When gaseous InCl2(NSi2H6) (name: dichloro(disilylamido)indium) is calculated with G0W0@ωB97X-D3(BJ)//ωB97X-D3(BJ) (remark: not checked against measurements), the vertical ionization energy from occupied level 14 (counted from the HOMO, degenerate levels as one) is 24.2 eV, the vertical ionization energy from occupied level 15 (counted from the HOMO, degenerate levels as one) is 24.5 eV, the vertical ionization energy from occupied level 16 (counted from the HOMO, degenerate levels as one) is 25.0 eV, the vertical ionization energy from occupied level 17 (counted from the HOMO, degenerate levels as one) is 26.1 eV, the vertical ionization energy from occupied level 18 (counted from the HOMO, degenerate levels as one) is 26.4 eV and the vertical ionization energy from occupied level 19 (counted from the HOMO, degenerate levels as one) is 26.8 eV.